Within GGA-PBEsol, a (110) thin film of MnRhZr2 (≈11 Å thick, Mn → Ti substitution at the outermost Mn sites) is found to have a mean distance to the nearest neighbour of 2.727 Å, a height between the outermost atoms of 9.621 Å and a distance from a replaced site to the nearest atom of the rest of the film of 2.785 Å.
Within r²SCAN, the (010) surface of Sr3Al2Si2 [Immm] (7.1 Å film) is found to have a mean distance to the nearest neighbour of 2.825 Å, a distance between the film's outermost nuclei of 5.363 Å and a shortest distance between two atoms of 2.471 Å.
monoclinic ordered Hg0.5Zn0.5S (010) [Cm, no. 8] (t_film = 7.9 Å) was studied in HSE, where its mean distance to the nearest neighbour equals 2.344 Å, its distance between the film's outermost nuclei equals 6.464 Å and its shortest distance between two atoms equals 2.271 Å.
Within r²SCAN, rhombohedral NiS2Te (11-20) [R-3m, no. 166] (t_film = 5.1 Å) is found to have a mean distance to the nearest neighbour of 2.300 Å, a distance between the film's outermost nuclei of 3.274 Å and a shortest distance between two atoms of 2.166 Å.
orthorhombic Ir2Rh (001) [Immm, no. 71] (t_film = 12.1 Å) was studied in r²SCAN, where its mean distance to the nearest neighbour equals 2.623 Å, its distance between the film's outermost nuclei equals 10.54 Å and its shortest distance between two atoms equals 2.576 Å.
Within HSE, hexagonal BaCdOPo (11-20) [P63mc, no. 186] (t_film = 4.5 Å) is found to have a mean distance to the nearest neighbour of 2.336 Å, a distance between the film's outermost nuclei of 3.318 Å and a shortest distance between two atoms of 2.072 Å.
tetragonal PPdSr (100) [I41md, no. 109] (t_film = 6.3 Å) was studied in r²SCAN, where its mean distance to the nearest neighbour equals 2.583 Å, its distance between the film's outermost nuclei equals 4.716 Å and its shortest distance between two atoms equals 2.332 Å.
orthorhombic CrMnV3 (001) [Cmcm, no. 63] (t_film = 6.1 Å) was studied in r²SCAN, where its mean distance to the nearest neighbour equals 2.410 Å, its distance between the film's outermost nuclei equals 4.061 Å and its shortest distance between two atoms equals 2.361 Å.
tetragonal Mg2ScY3 (101) [P4/mmm, no. 123] (t_film = 13.9 Å) was studied in r²SCAN, where its mean distance to the nearest neighbour equals 3.279 Å, its distance between the film's outermost nuclei equals 12.63 Å and its shortest distance between two atoms equals 3.193 Å.
tetragonal ordered GaAs0.4Sb0.6 (100) [I-4m2, no. 119] (t_film = 6.3 Å) was studied in HSE, where its mean distance to the nearest neighbour equals 2.555 Å, its distance between the film's outermost nuclei equals 4.858 Å and its shortest distance between two atoms equals 2.453 Å.
trigonal NiPt2Si3Ti3 (11-20) [P3m1, no. 156] (t_film = 4.1 Å) was studied in r²SCAN, where its mean distance to the nearest neighbour equals 2.360 Å, its distance between the film's outermost nuclei equals 2.114 Å and its shortest distance between two atoms equals 2.252 Å.
A 2D sheet of trigonal AsGaSiTe [P3m1, no. 156] (2-layer-thick film) was studied in HSE06+D3, where its mean distance to the nearest neighbour equals 2.453 Å, its height between the outermost atoms equals 13.12 Å and its mean spacing of the layers equals 8.359 Å.
tetragonal BaCoGe (100) [P4/nmm, no. 129] (t_film = 14.0 Å) was studied in GGA-PBEsol, where its mean distance to the nearest neighbour equals 2.566 Å, its distance between the film's outermost nuclei equals 12.96 Å and its shortest distance between two atoms equals 2.268 Å.
The (110) surface of Ti2Pd2GaBi [I-42d] (6.5 Å film) was studied in r²SCAN, where its mean distance to the nearest neighbour equals 2.544 Å, its distance between the film's outermost nuclei equals 5.054 Å and its shortest distance between two atoms equals 2.475 Å.
Within GGA-PBEsol, the (101) surface plane of tetragonal americium oxychloride (AmOCl) [P4/nmm, no. 129] (t_film = 10.2 Å) is found to have a mean distance to the nearest neighbour of 2.447 Å, a distance between the film's outermost nuclei of 11.06 Å and a shortest distance between two atoms of 2.151 Å.
Within rVV10, a 2D sheet of trigonal germanium monosulfide (GeS) [P3m1, no. 156] (2-layer-thick film) is found to have a mean distance to the nearest neighbour of 2.440 Å, a height between the outermost atoms of 5.894 Å and a mean spacing of the layers of 4.543 Å.
The (11-20) surface of IrRhZn4Si2 [P-6m2] (10.1 Å film) was studied in r²SCAN, where its mean distance to the nearest neighbour equals 2.428 Å, its distance between the film's outermost nuclei equals 8.081 Å and its shortest distance between two atoms equals 2.228 Å.
Within HSE, orthorhombic HfSr2Te4 (100) [Pbam, no. 55] (t_film = 8.2 Å) is found to have a mean distance to the nearest neighbour of 2.957 Å, a distance between the film's outermost nuclei of 7.569 Å and a shortest distance between two atoms of 2.748 Å.
tetragonal N2TeU2 (101) [I4/mmm, no. 139] (t_film = 11.0 Å) was studied in GGA-PBEsol, where its mean distance to the nearest neighbour equals 2.369 Å, its distance between the film's outermost nuclei equals 9.421 Å and its shortest distance between two atoms equals 2.088 Å.
tetragonal Cu3Sn (100) [I4/mmm, no. 139] (t_film = 5.7 Å) was studied in r²SCAN, where its mean distance to the nearest neighbour equals 2.594 Å, its distance between the film's outermost nuclei equals 4.420 Å and its shortest distance between two atoms equals 2.554 Å.
The (11-20) surface of PtPd [P-6m2] (6.8 Å film) was studied in r²SCAN, where its mean distance to the nearest neighbour equals 2.617 Å, its distance between the film's outermost nuclei equals 5.379 Å and its shortest distance between two atoms equals 2.550 Å.
A (100) thin film of CdGeK2Se4 (~8 Å thick, indexed on the ordered crystal's axes, outermost Se replaced by S) was studied in GGA-PBEsol, where its mean distance to the nearest neighbour equals 2.509 Å, its height between the outermost atoms equals 6.021 Å and its distance from a replaced site to the nearest atom of the rest of the film equals 2.141 Å.
Within r²SCAN, the (110) surface of Sc2AgGa [P4/mmm] (11.7 Å film) is found to have a mean distance to the nearest neighbour of 2.856 Å, a distance between the film's outermost nuclei of 9.801 Å and a shortest distance between two atoms of 2.783 Å.
Within GGA-PBEsol, a (100) thin film of CuGe2SrZn (~9 Å thick, indexed on the ordered crystal's axes, outermost Zn replaced by Cd) is found to have a mean distance to the nearest neighbour of 2.623 Å, a height between the outermost atoms of 7.269 Å and a distance from a replaced site to the nearest atom of the rest of the film of 2.673 Å.
Within HSE, monoclinic AlGaNSb (010) [Cc, no. 9] (t_film = 11.2 Å) is found to have a mean distance to the nearest neighbour of 2.078 Å, a distance between the film's outermost nuclei of 10.33 Å and a shortest distance between two atoms of 1.818 Å.
Within HSE, the (11-20) surface of CdAlSbS [R3m] (4.3 Å film) is found to have a mean distance to the nearest neighbour of 2.391 Å, a distance between the film's outermost nuclei of 2.973 Å and a shortest distance between two atoms of 2.228 Å.
monoclinic GeN2OTi (010) [Cc, no. 9] (t_film = 9.0 Å) was studied in HSE, where its mean distance to the nearest neighbour equals 1.771 Å, its distance between the film's outermost nuclei equals 8.553 Å and its shortest distance between two atoms equals 1.718 Å.
Within r²SCAN, the (110) surface of ScAuZnIn [F-43m] (11.7 Å film) is found to have a mean distance to the nearest neighbour of 2.829 Å, a distance between the film's outermost nuclei of 10.29 Å and a shortest distance between two atoms of 2.797 Å.
A 2D sheet of monoclinic I6LuSb [C2, no. 5] (3-layer-thick film) was studied in HSE06+D3, where its mean distance to the nearest neighbour equals 2.988 Å, its height between the outermost atoms equals 17.86 Å and its mean spacing of the layers equals 7.191 Å.
hexagonal CSbTi2 (10-10) [P63/mmc, no. 194] (t_film = 13.9 Å) was studied in r²SCAN, where its mean distance to the nearest neighbour equals 2.293 Å, its distance between the film's outermost nuclei equals 13.30 Å and its shortest distance between two atoms equals 2.023 Å.
tetragonal SiTaZr (001) [I4/mmm, no. 139] (t_film = 14.6 Å) was studied in r²SCAN, where its mean distance to the nearest neighbour equals 2.743 Å, its distance between the film's outermost nuclei equals 12.18 Å and its shortest distance between two atoms equals 2.718 Å.
orthorhombic AgCa2 (110) [Pnma, no. 62] (t_film = 5.3 Å) was studied in r²SCAN, where its mean distance to the nearest neighbour equals 2.979 Å, its distance between the film's outermost nuclei equals 3.714 Å and its shortest distance between two atoms equals 2.842 Å.